We ran PBEsol on HSE06 geometries on C on O's site next to C on O's site in alpha-quartz SiO2 in P3221 (charge +1, spin 1/2, about C1 symmetry, nucleus: O with 2 Si at 1.57 to 1.64 Å, 2.87 Å from the atom with the most spin) (remark: this charge is never the stable one) and found that its ¹⁷O isotropic hyperfine coupling constant is -1.55 MHz, its anisotropic ¹⁷O hyperfine coupling constant b (A∥ = a + 2b) is -7.35 MHz, its e²qQ/h for ¹⁷O is -4.61 MHz and its ∫(ρ↑ − ρ↓) dV over the atom's Voronoi cell is 0.043 electrons. We ran transition-state theory on HSE06-D3(BJ)//r2SCAN+rVV10 with a ωB97M-V cluster correction on the etch step (*Si)2(*SiH)SnF + HF(g) + H2O(g) → (*Si)2SnF2 + *SiH2 + H2O(g) (HF breaking the Sn-Si dimer bond, with H2O as the proton's relay; Sn in place of the reacting Si atom) on H/Si(100)-(2×1) with H-Si-Si-H dimers (A_cell = 1.18 nm²) (remark: r2SCAN+rVV10 missed its lab check on barriers) and found that its log₁₀ of the surface reaction rate constant k (s⁻¹) from the adsorbed state at 25 °C is -12.3, its log₁₀ of the surface reaction rate constant k (s⁻¹) from the adsorbed state at 250 °C is -1.8 and its log₁₀ of the surface reaction rate constant k (s⁻¹) from the adsorbed state at 600 °C is 3.7. When Si(CH3)3(N(C(CH3)(NCH3))(CH3)) adsorbed on Ru(0001) is calculated with rev-vdW-DF2, the smallest bond length between N of the adsorbate and Ru of the surface is 2.09 angstrom, the smallest bond length between C of the adsorbate and Ru of the surface is 2.13 angstrom, the maximum C-N bond length within the adsorbate is 1.55 angstrom, the intramolecular C–C bond length of the adsorbed species is 1.53 angstrom, the length of the N–Si bond in the adsorbed state is 1.84 angstrom and the maximum Si-C bond length within the adsorbate is 1.89 angstrom. We ran r2SCAN on a Zn atom (bonded to 4 O; to 5 O without the defect; 2.53 Å from the defect) at interstitial H (charge -1; as a hydroxyl; nearest metals In at 2.5 Å, Zn at 2.5 Å, In at 2.8 Å, Ga at 2.9 Å and In at 3.0 Å) in low-density a-InGaZnO₄ model with ρ = 4.75 g·cm⁻³ (remark: such values missed their lab check; a learned potential made the glass; metals trap two of the electrons, and in HSE06 such forms are almost never as stable as charge +1) and found that its ⁶⁷Zn quadrupolar coupling constant C_Q is -21.0 MHz and its quadrupolar asymmetry is 0.69.